r2SCAN gives F on O's site next to Si on Ge's site in alpha-quartz GeO2 (P3121) (charge +1, C1 symmetry, local vibrational mode: the 3rd highest of 9) (remark: its lab check passed, but had no case like this; may lie within the host's longitudinal optical band) a change in harmonic wavenumber when the defect's silicon-28 atom is replaced by silicon-30 of -3.8 1/cm.
r2SCAN with half a core hole gives an O atom (neighbours In at 2.11 Å (which has 6 O), In at 2.16 Å (6 O), Zn at 2.27 Å (5 O), In at 2.32 Å (6 O)) in amorphous multicomponent oxide with In, Ga and Zn cations in a mole ratio of 3:2:1 (defect-free, melt-quenched sample 3, broadened by 1 eV, energy scale aligned to the experimental peak of ZnO) (remark: such values missed their lab check; a learned potential made the glass) a leading-edge position of the O K-edge XAS at σ_abs = 0.25 Mb of 531.16 eV, a center of mass of the O K-edge XAS spectrum between 528 and 548 eV of 538.06 eV, a X-ray absorption peak energy Ep (O K edge, 1st of 3 peaks) of 533.1 eV, an energy of the 2nd of 3 peaks in the O K-edge XANES of 540.3 eV and an O K-edge absorption peak energy (3rd of 3 peaks) of 546.7 eV.
RPBE ΔSCF on r2SCAN+rVV10 geometries gives a Cl atom (bonded to P, and to Rh of the surface) of intact adsorbed PCl3 on bare Rh(111) (coverage 1.01 per nm²) (remark: not checked against measurements; at best metastable, as a reacted form is lower) a ΔBE(Cl 2p3/2) vs. Cl bonded to P in PCl3(g) (adsorbate-free surface work function Φ added) of -2.22 eV.
ωB97M-V/C-PCM//B3LYP-D4 gives neutral Ge–Si bond hydrolysis in Ge(SiH3)(OH)F–SiH3 (SiGe cluster model) in water (in neat water with 3 additional explicit waters, associative route) (remark: this method missed its lab check; ωB97M-V's barriers for Ge and SiGe are far above those from measured etch rates) a Gibbs free energy barrier at 25 °C (largest rise from the reactants or any preceding minimum) of 169.3 kJ mol⁻¹ and a log10 k (Eyring, per bond, k in s⁻¹, 25 °C, pure water) of -16.9.
PBEsol ΔSCF on r2SCAN geometries predicts that magnesium-site scandium complexed with magnesium-site sodium in periclase (magnesia) (charge 0, atom: Na with 6 O at 2.19 to 2.24 Å, part of the defect) (remark: such values missed their lab check, which had only other elements) has a Na 1s core-level binding energy shift relative to substitutional Na on the Mg site in charge state -1 of 0.50 eV.
PBEsol predicts that random vacancies on the Si sublattice of vanadium disilicide (P6_222) (defect concentration 5% on the Si sublattice, 3.2 per 100 sites overall, FM starting configuration) has a typical V–V nearest-neighbor distance of 3.04 Å, a typical interatomic distance from vanadium to the closest silicon atom of 2.46 Å and a typical Si–Si nearest-neighbor distance of 2.46 Å.
HSE06 gives nitrogen-site carbon complexed with boron-site carbon in c-boron nitride (charge +1, spin 1/2, about Cs symmetry, nucleus: N with 4 B at 1.53 to 1.58 Å, 2.65 Å from the atom with the most spin) a ¹⁴N HFC principal value Aii (lowest in magnitude) of -0.71 MHz, a principal component of A(¹⁴N) with the second-largest magnitude of -0.84 MHz, a ¹⁴N hyperfine A-tensor eigenvalue with the largest absolute value of 5.72 MHz and a core spin-polarisation contribution to the ¹⁴N Fermi contact term of -2.02 MHz.
PBEsol ΔSCF on HSE06+D3(BJ) geometries gives an O atom (bonded to 3 Hf at 2.11 to 2.18 Å; 2.3 Å from the defect's centre; 6.3 Å into the amorphous HfO2 from the other interface) at an O vacancy (charge +2; 6.2 Å into the amorphous HfO2 from the interface) in a stack of a-HfO2/ML-WS2 (remark: atoms' shifts narrowly missed their lab check; one small model of the interface; includes a wider rearrangement of the stack) an O 1s binding energy shift relative to the average inside the defect-free amorphous HfO2 of -0.12 eV, an initial-state O 1s CLS vs. the mean line of the defect-free a-HfO2 interior of 0.00 eV and a core-hole relaxation contribution to the O 1s chemical shift vs. the defect-free a-HfO2 interior average of -0.12 eV.
r2SCAN gives H interstitial in amorphous In-Hf-Zn-O (In:Hf:Zn = 3:1:2) (structure 1, 145 atoms per cell) (remark: a learned potential made the glass; not checked against measurements; the RPA puts such levels lower in energy) a (+1/-1) CTL below the CBM (minimum-energy site for each charge, hydridic H only at -1) of -0.63 eV and an E_CBM − ε(+1/-1), each charge state in its own ground-state site of -0.30 eV.
HSE06-D3(BJ) predicts that the band of the Si-O stretch of O bonded to Hf and Si (mixed with the Hf-O stretch of O bonded to Hf and Si; one mode per cell) at the reacting site before the step O-HfCl3* + H2Se → O-HfCl2(SeH)* + HCl (earlier: HfCl4 binds at O-H and loses Cl as HCl) on hydroxylated (101) face of α-cristobalite SiO2 with 4.9 OH nm⁻² present as single silanols (1.6 nm² per periodic cell) (remark: such values missed their lab check in r2SCAN+rVV10) has a harmonic wavenumber of 1039 1/cm.
r2SCAN molecular dynamics gives the recoil ejection of W from the surface of initially clean W(110) with 7.1 F atoms added per nm² (θ = 0° kick along the outward normal to W, 11.98 eV, anchored by 10 W-W and 2 W-F bonds, 1.55 Å below the highest atom, 0.85 nm² cell, 0 K, single trajectory) a change in potential energy ΔU at t = 15.68 fs of 1.65 eV, a change in potential energy ΔU at t = 33.09 fs of 3.47 eV, a change in potential energy ΔU at t = 51.88 fs of 5.50 eV, a change in potential energy ΔU at t = 74.77 fs of 6.56 eV, a change in potential energy ΔU at t = 97.65 fs of 7.59 eV and a change in potential energy ΔU at t = 127.07 fs of 9.14 eV.
LAK on r2SCAN geometries gives a Ga atom (bonded to 4 O; 3.60 Å from the defect) at an O vacancy (charge 0; the missing O was bonded to 1 Ga and 3 Zn; nearest metals Ga at 1.6 Å, Zn at 1.6 Å, Zn at 2.1 Å, Zn at 2.4 Å and Ga at 3.4 Å) in amorphous multicomponent oxide with In, Ga and Zn cations in a mole ratio of 1:3:6 (remark: such values missed their lab check; a learned potential made the glass) a C_Q(⁷¹Ga) of 17.7 MHz.
LAK on r2SCAN geometries gives Ge-doped GaSb (F-43m, 5.5×10²⁰ cm⁻³, 3.12% of Ga sites substituted) (neutral dopants in a periodic supercell, lattice constants fixed at the undoped r2SCAN+rVV10 values, without SOC) (remark: the same calculation in HSE06 missed its lab check; the sampled k-points may miss some valleys) an absorption-edge blueshift for the pristine host with as many added electrons and a uniform compensating background of 0.494 eV, an optical effective mass for the same electron doping modelled by a uniform neutralising background instead of dopants of 0.178 m₀ and an unscreened Drude plasma energy with the dopants replaced by jellium at the same free-electron density of 2.06 eV.
r2SCAN predicts that a single layer of Al2Se3 adopting an α-In2Se3-type lattice (six-coordinated metals, centred central anion, AbCaB sequence, ferroelectric-phase cell) (remark: not checked against measurements) has an E − E_polar of 333.39 meV per 5-atom cell.
RPBE gives helium hopping between interstitial positions in nickel (Fm-3m) (path: the lowest for long-range travel) an Em of 0.12 eV.
HISS gives interstitial H near SiO2-covered polar faces of GaN (1.5 Å into the amorphous SiO2 from interface 1, the Ga face, (0001), of GaN against SiO2, bonded to 1 O at charge +1, bonded to 1 Ga at charge -1) (remark: one site in one model; shallow levels aren't counted) a thermodynamically stable charge state for EF at the GaN valence band maximum of 1 e and a charge state with the lowest formation energy for EF at the CBM of GaN of -1 e.
r2SCAN+rVV10 predicts that the SnS-type SnGeSSe monolayer with an upper Ge–S sublayer and a lower Sn–Se sublayer (off-centring reoriented along the zigzag axis, fixed polar-form cell) (remark: not checked against measurements) has an energy difference ΔE relative to the polar phase of 525.01 meV per 4-atom cell.
a mean-field microkinetic model on rev-vdW-DF2 (worse than guessing on published processes) gives thermal ALD of MoSi2 on Mo/Si-terminated tetragonal MoSi2(110) from Mo(N(CH3)2)4, then SiH2I2 (doses: 10 Pa for 2 s then 100 Pa for 10 s, with 5 s purges) (remark: this model missed its lab check; growth from the precursor alone may be false; the model has no sink for the precursor's carbon, so any that stays limits growth; some by-products' volatility is assumed; saturation is unsure, as dense layers rebuild the surface; self-limited growth, with solid C favoured; the precursor alone deposits more if its residues can form a compound; growth that counts as self-limited may still rise with the dose) a net Mo GPC at 400 °C of 1.9 atoms/nm² and a net Si GPC at 400 °C of 3.8 atoms/nm².
HSE06-D3(BJ)//r2SCAN+rVV10 predicts that the reaction Hf* + 4 Cl* + 3 Hdmae(g) → Hf vacancy + HfCl(dmae)3(g) + 3 HCl(g) (dmae = 2-dimethylaminoethoxide) at a top Hf atom (originally bonded to 4 O and 3 Cl) on chlorinated m-HfO2(-111) with 9.2 Cl/nm² (1.31 nm² slab cell) (remark: r2SCAN+rVV10 missed its lab check on which materials etch; includes the strain of a crowded layer; may include a rearrangement of the surface) has an overall energy of reaction per atom etched of 1.57 eV.
r2SCAN+rVV10//rev-vdW-DF2 predicts that splitting of chemisorbed C2H6 into adsorbed C2H5 and a hydrogen adatom on Si-terminated Mo5Si3(110) (remark: not checked against measurements) has a reaction energy at infinite separation of the adsorbed species of -0.35 eV.
r2SCAN gives an In atom (bonded to 5 O; 3.71 Å from the defect) at an O vacancy (charge +2; the missing O was bonded to 3 In; nearest metals In at 2.3 Å, In at 2.4 Å, In at 2.5 Å, Zn at 3.2 Å and In at 3.4 Å) in amorphous multicomponent oxide with In, Ga and Zn cations in a mole ratio of 2:1:2 (remark: not checked against measurements; a learned potential made the glass; includes a lasting rearrangement of the glass; without the cell's charged background, about 0.2 eV higher per unit of positive charge; with the core hole its sign may differ) an initial-state ΔBE(In 1s) vs. the In mean in the defect-free film of 0.42 eV and an initial-state chemical shift of the In 1s XPS binding energy from the same atom's defect-free value of 0.29 eV.
PBEsol on rescaled r2SCAN geometries predicts that a free-standing wire, 1.25 nm across and running along [2-1-10], of rhenium (P6_3/mmc) (23 atoms/cell, 300 K, I ∥ wire axis) (remark: not checked against measurements) has a Sharvin conductance of 18.9 G₀, a specific ballistic conductance Gb/A of 1.20 ×10¹⁵ S/m², a ballistic conductance per unit area normalised by its bulk value of 1.04 and a σ/σ_bulk (same constant τ) of 0.827.
HSE06 gives N on O's site next to interstitial H in β-Ga2O3 (C2/m) (on the O site with 3 Ga neighbours at a mean 1.87 Å, net spin 1 μB at charge +1 and 0 μB at charge 0, in a metastable form at charge 0) (remark: one charge is never the lowest (negative U)) a charge-state transition level (+1/0) referenced to the VBM of 2.61 eV and a charge-state transition level (+1/0) under the CBM of 1.60 eV.
r2SCAN gives an extra O atom in amorphous Ni50Zr50 (mean over cells, without zero-point energy) (remark: not checked against measurements; a site's energy may be too low, if the glass itself settled; a most stable site has a host atom moved to another place, and a lower one may have been missed; for H in metallic glasses such barriers are mostly above the measured ones; a learned potential made the glass) an activation energy for diffusion of 1.76 eV.
HSE06 gives gallium-site potassium in ordered Ga0.75Al0.25P (P-43m) (ordered alloy) an emission FWHM at 300 K for hole capture in charge state -2 of 0.24 eV.
LAK ΔSCF on r2SCAN geometries predicts that a random atom in amorphous In-Ga-Zn oxide (In:Ga:Zn = 1:1:2) (defect-free) (remark: not checked against measurements; a learned potential made the glass) has an average O 1s binding energy shift of 64 sites with respect to the O average in the defect-free film of -0.04 eV, an Eb(O 1s, lowest of 64 sites) − Eb(O 1s, defect-free film mean) of -1.01 eV, an O 1s chemical shift with respect to the average O 1s binding energy in the defect-free film, highest of 64 sites of 1.50 eV, an intersite spread in the chemical shift of the O 1s photoelectron binding energy (1σ, 64 sites) of 0.44 eV and a chemical shift of the O 1s binding energy with respect to its average in the defect-free film, averaged over the 5 O atoms bound to 2 Ga and 1 Zn of 0.36 eV.
rev-vdW-DF2//r2SCAN+rVV10 predicts that the ligand transfer O* + POCl3 → O-POCl2* + Cl*, which hands Cl to a top Zn atom (originally bonded to 3 O) on adsorbate-free wurtzite ZnO(10-10) (1.34 nm² slab cell) (remark: not checked against measurements) has an E_ads before reaction (negative = bound) of -0.87 eV and a reaction energy ΔEr from the isolated reactants to the product of -3.02 eV.
DD-r2SCAN predicts that tin-site iridium in rutile stannic oxide (net spin moment: 1 μB for charge +2, 2 μB for charge +1) (remark: such values missed their lab check) has a PL FWHM (0 K, electron capture, initial charge +2) of 0.50 eV.
HSE06 predicts that titanium-site molybdenum in rutile titania (P4_2/mnm) (charge +1, spin 1/2, about Cs symmetry, nucleus: O with 1 Mo at 1.79 Å and 2 Ti at 2.15 Å, 1.79 Å from the atom with the most spin) (remark: its structure isn't quite that of the measured centre) has an isotropic hyperfine parameter a for ¹⁷O of 5.31 MHz, a uniaxial hyperfine constant b of the oxygen-17 nucleus (A∥ = a + 2b) of 2.47 MHz, a ¹⁷O NQCC of 0.49 MHz, an asymmetry parameter η of 0.72, a ∫(ρ↑ − ρ↓) dV over the atom's Voronoi cell of -0.024 electrons and a Ns↑ − Ns↓ in the atom's PAW sphere of -0.001 electrons.
ωB97X-D3(BJ) predicts that the reactant complex of the gas-phase ligand exchange Ta(CH3)Cl4 + Al(CH3)3 → Ta(CH3)2Cl3 + Al(CH3)2Cl (singlet) has an Al–Cl distance (bond formed in the reaction) of 2.62 Å and a bond order (Mayer) of the Al–Cl bond formed on going from reactants to products of 0.24.
HSE06 predicts that Hf on the Si site near the interface of HfO2 on Si(001) (2.7 Å into the Si from interface 2, the lower (001) face of Si against HfO2, at a site bonded to 4 Si) (remark: one site in one model; one charge is only metastable; includes a wider rearrangement of the stack; not converged with the cell's size; its depth differs with its charge; includes rebonding) has an optical (vertical) transition level ε_opt(+2→+1) above the valence band edge of Si of 0.45 eV, an ionic relaxation energy in charge state +1 after a vertical transition from charge state +2 of 0.66 eV and a mass-weighted displacement ΔQ between charge states +2 and +1 of 24.1 amu^½ Å.
r2SCAN on HSE06 geometries gives Ni on Al's site in wurtzite AlN (P63mc) (charge 0, spin 3/2, about C3v symmetry, nucleus: Al with 4 N at 1.89 to 1.90 Å, 3.07 Å from the atom with the most spin, mean of 3 alike) (remark: the isotropic part lacks core polarization) a ²⁷Al isotropic hyperfine coupling constant of 0.26 MHz and a ²⁷Al anisotropic hyperfine constant b (A∥ = a + 2b) of 0.62 MHz.